Computed values

Task: estimate the r2SCAN meta-GGA result for anti-Th3P4-type La4Sb3(332).
Answer: surface energy σ 0.91 J m⁻²

Q: What does r2SCAN+rVV10 give for MoTa2(105) (No. 139)?
A: The surface energy σ is 3.27 J m⁻².

Task: estimate the DFT-LDA result for the (10-10) surface of La5Si3 (P63/mcm).
Answer: surface energy σ 0.98 J m⁻²

Q: What does r2SCAN meta-GGA give for the (20-23) surface of Hf2InN (P63/mmc)?
A: The surface energy σ is 1.66 J m⁻².

Q: What does r2SCAN meta-GGA give for Ga15Mg2Ca2(01-12) (No. 166) (remark: perhaps lowered by a distortion)?
A: The surface energy σ is 0.49 J m⁻².

Task: estimate the r2SCAN meta-GGA result for B2 CoTi(110).
Answer: surface energy σ 2.30 J m⁻²

Q: What does r2SCAN meta-GGA give for Nb4Ba4O11(113) (No. 123)?
A: The surface energy σ is 1.41 J m⁻².

Q: What does r2SCAN+rVV10 give for Hg5SeS4(10-11) (No. 160)?
A: The surface energy σ is 0.40 J m⁻².

Task: estimate the r2SCAN meta-GGA result for ErNaCl4(11-1) (No. 13).
Answer: surface energy σ 0.22 J m⁻²

Q: What does DFT (PBEsol) give for tetragonal Mo5Si3(101)?
A: The surface energy σ is 2.61 J m⁻².

Task: estimate the DFT (PBEsol) result for AlSc3C4(110) (No. 71).
Answer: surface energy σ 1.72 J m⁻²

Q: What does r2SCAN meta-GGA give for PbAs2O4(10-1) (No. 14)?
A: The surface energy σ is 0.36 J m⁻².

Q: What does r2SCAN meta-GGA give for In3PdCa2(31-2) (No. 8)?
A: The surface energy σ is 0.79 J m⁻².

Q: What does r2SCAN+rVV10 give for Ga8SbAs7(331) (No. 216) (remark: may be polar)?
A: The surface energy σ is 0.99 J m⁻².

Q: What does r2SCAN+rVV10 give for the (100) surface of SrZrTe3 (Pnma) (remark: perhaps lowered by a distortion)?
A: The surface energy σ is 0.50 J m⁻².

Task: estimate the RPBE result for PtBiSe(110) (No. 198).
Answer: surface energy σ 0.38 J m⁻²

Task: estimate the r2SCAN+rVV10 result for the (0001) surface of PbGa2I6 (R3).
Answer: surface energy σ 0.10 J m⁻²

Task: estimate the r2SCAN meta-GGA result for OsNd6Te2(10-10) (No. 189).
Answer: surface energy σ 0.59 J m⁻²

Q: What does r2SCAN meta-GGA give for Pt2Zr4N(111) (No. 227)?
A: The surface energy σ is 2.12 J m⁻².

Task: estimate the r2SCAN meta-GGA result for the (103) surface of DyPdAuSi2 (I-4m2).
Answer: surface energy σ 1.30 J m⁻²

Task: estimate the r2SCAN+rVV10 result for Sn2GaSb(100) (No. 122).
Answer: surface energy σ 0.67 J m⁻²

Q: What does r2SCAN meta-GGA give for TaLaN3(100) (No. 14) (remark: may be polar)?
A: The surface energy σ is 1.22 J m⁻².

Task: estimate the r2SCAN+U+rVV10 result for the (112) surface of Sr2NiMoO6 (I4/m).
Answer: surface energy σ 1.41 J m⁻²

Q: What does r2SCAN meta-GGA give for SnNiO3(10-14) (No. 148)?
A: The surface energy σ is 1.24 J m⁻².